Simulation summary

Formula	Symmetry	Case	Method	Remark	Result
potassium copper selenide (KCuSe)	P6<sub>3</sub>/mmc, hexagonal	P-for-Se substitution (P<sub>Se</sub>), 1 out of 8	B3PW91	doubtful	theoretical largest E<sub>g</sub> near the Fermi energy 1.319 eV
Ti<sub>3</sub>C<sub>2</sub>O	C2/m, monoclinic	Mo-for-Ti substitution (Mo<sub>Ti</sub>) (site 1 of 2), 1 out of 18	HSE06	-	substitution energy 2.29 eV